| formula | symmetry | method | CIELAB lightness L* | CIE 1976 a* coordinate | CIE b* | C*_ab |
|---|---|---|---|---|---|---|
| SmMgGa | No. 189 | r²SCAN | 82 | -4 | 6 | 7 |
| Ba2LaMg9 | R-3m | r²SCAN | 79 | 6 | -4 | 7 |
| Sr3In2Al2 | No. 12 | r²SCAN | 77 | 0.00 | 3 | 3 |
| Zr3InN | No. 12 | r²SCAN | 78 | -1 | 2 | 2 |
| Ti3Nb3Ge2Si | No. 189 | r²SCAN | 82 | -2 | 18 | 18 |
| Ba3Mg2In | No. 65 | r²SCAN | 80 | 0.00 | 6 | 6 |
| MgHf2Cu6 | No. 191 | r²SCAN | 81 | 7 | 8 | 11 |
| Pd3CuZn2 | No. 123 | r²SCAN | 80 | 1 | 4 | 4 |
| Dy2Pd2In | No. 127 | r²SCAN | 75 | 3 | 0.00 | 3 |
| Ti3VGa2C2 | No. 156 | r²SCAN | 76 | -1 | 2 | 2 |
| BaPdIn2Ge | No. 107 | r²SCAN | 80 | -4 | 1 | 4 |
| GaAl | No. 12 | r²SCAN | 98 | 0.00 | 0.00 | 0.00 |